Simulation summary

| compound | symmetry | system | method | remark | result |
|---|---|---|---|---|---|
| orthorhombic Cu2SiO3 | Cmc21, orthorhombic | -1.6% biaxial strain in the (100) plane | rVV10 | - | computed band-gap energy 1.23 eV |
| Al3Rh3Ni2PdZn3 | Imm2 | - | HSE06 | - | ΔHf -0.81 eV per atom |
| Mg2Ni4AsP3 | Amm2 | +3.6% shear strain between [100] and [001] | PBEsol | - | DOS near EF (about ±0.2 eV) 0.427 states/eV per atom; strain energy 1.700 meV atom⁻¹; shear stress component 1.123 GPa |
| SnPbTi2O6 | I4mm | - | PBEsol | - | K0 72 GPa |
| tetragonal GaAl2As2Sb | I-4m2, tetragonal | at 3 GPa | PBEsol | without LO-TO splitting | highest Γ-point phonon frequency 381 1/cm |
| tetragonal Mg2AgInSe4 | I-42m, tetragonal | +0.75% biaxial strain in the (100) plane | HSE06 | without LO-TO splitting | highest Γ-point phonon frequency 276 1/cm |
| CsGaF4 | P4/mmm | - | PBEsol | without LO-TO splitting | highest Γ-point phonon frequency 596 1/cm |
| tetragonal MgBeSe2 | I-42d, tetragonal | - | PET-MAD-S 1.6+D3(BJ) (machine-learned potential) | - | Voigt–Reuss–Hill shear modulus 29.83 GPa; E_Hill 77.00 GPa; stiffness matrix element C11 93.27 GPa; stiffness matrix element C12 46.10 GPa; stiffness matrix element C13 49.57 GPa; stiffness matrix element C33 76.62 GPa |